Simulation summary

Task: estimate the PBE0-D3(BJ) on r²SCAN+rVV10 geometries result for the reaction Al-O + H2O → Al-OH + H-O of one molecule with one Al-O bond in amorphous Zr2Al2O7 (at one 2.08 Å bond picked as typical, with the attacked Al bonded to 5 O, and the leaving O to 2 Al and 2 Zr at angles of 91°, 94° and 109° to the bond) (remark: a learned potential made the glass).
Answer: calculated HOMO–LUMO gap at Γ of the initial molecule-free cell 6.20 eV, calculated zone-center band gap of the supercell with the intact molecule next to the reaction site 6.41 eV, calculated electronic gap of the cell at k = 0 in the transition state (TS) 6.44 eV and calculated Γ-point band gap of the product supercell 6.38 eV

Task: estimate the ωB97X-D3(BJ) result for the transition state of the gas-phase oxidative addition MoCp(CO)(NO) + CH3CH2I → Mo(C2H5)CpI(CO)(NO) (along the singlet reaction coordinate).
Answer: length of the C-I bond being cleaved 2.49 Å, MBO(C–I) for the breaking bond 0.61, distance between the Mo and C atoms of the bond being made 2.79 Å, Mayer bond order of the incipient Mo···C bond 0.29, distance between the Mo and I atoms of the bond being made 2.79 Å and Mayer bond order of the incipient Mo···I bond 0.65

Task: estimate the PBE0-D3(BJ)//ωB97X-D3(BJ) result for the vapor-phase elimination of atomic I from CHFBrI to give CHFBr (remark: not checked against measurements).
Answer: D_0 2.05 eV

Q: What does r²SCAN + spin-orbit coupling give for AlY₂Ge₃ (Pnma) (geometry optimized at the r²SCAN level, axis convention b < a < c)?
A: The areal ballistic conductance for transport normal to the (001) plane is 0.169 ×10¹⁵ S/m², the areal ballistic conductance for transport normal to the (100) plane is 0.368 ×10¹⁵ S/m², the areal ballistic conductance for transport normal to the (010) plane is 0.185 ×10¹⁵ S/m², the areal ballistic conductance for transport normal to the (110) plane is 0.270 ×10¹⁵ S/m², the areal ballistic conductance for transport normal to the (101) plane is 0.351 ×10¹⁵ S/m² and the areal ballistic conductance for transport normal to the (011) plane is 0.183 ×10¹⁵ S/m².

Task: estimate the r2SCAN result for Mo at the Rh/SiO₂ coincidence phase boundary, (111) plane of Rh against the O-terminated (0001) plane of α-quartz SiO₂ (on the most loosely packed Rh site, 0.81 nm²/solute, 13:4 matched surface cells, rotated 13.9°, SiO₂ strained by -1.5%/-1.5%) (remark: not checked against measurements; an idealized interface, with no sites tried inside the SiO2).
Answer: energy of the segregated solute minus that of the solute on a substitutional site in bulk Rh -0.03 eV

Q: What does HSE06 give for interstitial H near the interface of SiO₂ on Si₀.₇₅Ge₀.₂₅(110) strained to Si (d = 8.5 Å from interface 2 into Si₀.₇₅Ge₀.₂₅, q = +1: 2 Si neighbours, q = -1: 1 Si neighbours) (remark: one site in one model; this method missed its lab check; includes rebonding)?
A: The configuration-coordinate difference ΔQ between the +1 and -1 charge states is 5.4 amu^½ Å.

Q: What does ωB97M-V//ωB97X-D3(BJ) give for removal of one neutral fluorine atom from TiF₃(NH₂)⁺ in vacuum to leave TiF₂(NH₂)⁺ (remark: not checked against measurements)?
A: The E_diss at 0 K is 3.72 eV.

Q: What does RPBE-D3//r²SCAN+rVV10 give for a trimethylgallium molecule adsorbed on the bare (101̄0) surface of GaN (coverage 1.01 per nm², reacted: split into GaCH3 (on Ga and N) and 2 × CH3 (on Ga), 2 Ga-C bonds opened) (remark: not checked against measurements; other products may be lower)?
A: The reactive adsorption energy from the gas (negative if exothermic) is -2.37 eV.

Q: What does harmonic transition-state theory on optB88-vdW//rev-vdW-DF2 give for CH₃C(CH₂)CH₃* dissociation to CH₃C(CH)CH₃* + H* on the CoAl(110) surface exposing both Al and Co (remark: the same calculation in rev-vdW-DF2 missed its lab check on barriers)?
A: The log10(kf/s⁻¹) at 200 °C is 10.4, the log10(kf/s⁻¹) at 300 °C is 10.9, the log10(kf/s⁻¹) at 400 °C is 11.3, the base-10 logarithm of the per-site reverse rate constant in s⁻¹ at 300 °C and unit coverages is 8.3 and the base-10 logarithm of the reactive sticking coefficient at 300 °C is 0.0.

Task: estimate the r²SCAN + spin-orbit coupling result for Sn₄RhLi (I4/mcm) (relaxed using the r2SCAN functional).
Answer: areal ballistic conductance for transport normal to the (001) plane 0.299 ×10¹⁵ S/m², areal ballistic conductance for transport normal to the (100) plane 0.142 ×10¹⁵ S/m², areal ballistic conductance for transport normal to the (110) plane 0.141 ×10¹⁵ S/m², areal ballistic conductance for transport normal to the (101) plane 0.212 ×10¹⁵ S/m² and areal ballistic conductance for transport normal to the (111) plane 0.191 ×10¹⁵ S/m²

Q: What does r2SCAN give for interstitial H in cubic Y2O3 (Ia-3) (charge -1, C3 symmetry, local vibrational mode: the highest of 2, 2-fold degenerate)?
A: The fractional contribution of the defect's hydrogen atom to the kinetic energy of the mode is 0.97.

Task: estimate the scalar-relativistic ωB97M-V result for an isolated pair of neutral Lu and Hf atoms (lowest electronic state found, relative to the separate atoms) (remark: not checked against measurements; lacks spin-orbit coupling, which matters here).
Answer: E_int at R = 1.8 Å 6.536 eV, E_int at R = 2 Å 2.411 eV, E_int at R = 2.2 Å 0.229 eV and E_int at R = 2.4 Å -0.468 eV